{"compound": "Fe-Rh-Al compound FeRh₃Al₂", "space_group": "P4/mmm, No. 123", "system": "(001) in-plane biaxial strain of -1.6%", "method": "PBEsol", "density of states within about 0.2 eV of the Fermi level [states/eV per atom]": 0.490, "spin polarisation near the Fermi level [%]": -60.73, "largest spin moment on one atom [μB]": 3.085, "magnetocrystalline anisotropy (positive for an easy axis) [meV/atom]": 0.011, "magnetocrystalline anisotropy per volume (positive for an easy axis) [MJ/m³]": 0.137, "orbital moment of the most magnetic element [μB]": 0.050}